Calculated properties

## Sc<sub>2</sub>UO<sub>6</sub> in #162
r2SCAN results
bulk elastic modulus: 186 GPa

## TiTaSi in #70
r2SCAN results
cell volume per atom: 15.8 Å³/atom

## chalcopyrite AgAlS2 in I-42d
a thermal average over PBEsol's bands (fitted to HSE06's) results
electron conductivity mass m*<sub>c</sub> from the HSE06 band structure: 0.253 m₀

## ZrSi<sub>2</sub> in #70
r2SCAN results
bulk elastic modulus: 133 GPa